First-principles data

the platinum tin fluoride PtSnF6 in R-3, No. 148 was studied in r2SCAN, where its maximum local moment m_max equals 1.37 μ_B, its Js equals 0.00 T and its FM stabilisation energy against the most favourable competing order equals -8 meV per magnetic atom.

TcBi15O8Se16 in P4mm, No. 99 was studied in r2SCAN+rVV10 (remark: the magnetic order is undecided), where its maximum local moment m_max equals 2.19 μ_B and its Js equals 0.05 T.

Cu3Fe2IrO6 in C2/m was studied in r2SCAN, where its maximum local moment m_max equals 3.87 μ_B, its Js equals 0.00 T and its FM stabilisation energy against the most favourable competing order equals -8 meV per magnetic atom.

hcp Gd in P63/mmc was studied in r2SCAN, where its maximum local moment m_max equals 7.59 μ_B, its Js equals 2.72 T, its magnitude of the spin polarization at the Fermi level equals 21 % and its FM stabilisation energy against the most favourable competing order equals 6 meV per magnetic atom. When it is measured, the ordered moment is 6.44 μB (single crystal, for Gd, local 4f moment by spin density integration, below saturation at unstated measurement temperature, excludes conduction electron polarization, polarized neutron diffraction) and the saturation magnetisation is 2.589 T (hcp).